Calculated properties

Formula  Case  Theory  Remark  Result
amorphous HfO2 with 6.7 OH per nm²  reaction C11H19O2* + H2O → Hthd + OH* at a full inhibitor layer of 2,2,6,6-tetramethyl-3,5-heptanedione (enol) (bound by Hthd + OH* → C11H19O2* + H2O; 1.7 per nm²), 1.19 nm² cell, gas at 10 Pa  transition-state theory on r2SCAN+rVV10  this method missed its lab check on layers' densities and losses; crowded by its periodic images; one patch of a glass that a learned potential made  E$_a$(from adsorbed state, 250 °C) in the Arrhenius rate law 1.86 eV; log10(A / s⁻¹) for the reaction from the adsorbed state at 250 °C 13.1; log10[k(250 °C)/s⁻¹] for the adsorbed precursor state reacting -4.8; log k$_b$ (base 10, backward reaction, s⁻¹) at 250 °C 12.4; log10 of the reaction probability at 250 °C -11.5
O-precovered W(110) (θ = 0.5 ML, threefold hollows, 2×1 structure)  reaction Hf(NMe2)4 → C8H23HfN4* + H* (by C-H scission, on the surface's metal atoms; Hf(NMe2)4 = tetrakis(dimethylamido)hafnium) at a full inhibitor layer of butanethiol (bound by BuSH → C4H9S* + ½ H2; 5.3 per nm²), 1.70 nm² cell, gas at 10 Pa  transition-state theory on rev-vdW-DF2//r2SCAN+rVV10  not checked against measurements; from a constrained structure, not a true saddle; with estimated vibrations  E$_a$(from adsorbed state, 250 °C) in the Arrhenius rate law 4.04 eV; log10[k(250 °C)/s⁻¹] for the adsorbed precursor state reacting -30.8; log10 of the reaction probability at 250 °C -46.2